1. CdCN2 (space group R-3m): HSE06+SOC calculated largest Eg near the Fermi energy 3.667 eV, calculated E_gap (HOMO-LUMO) 3.667 eV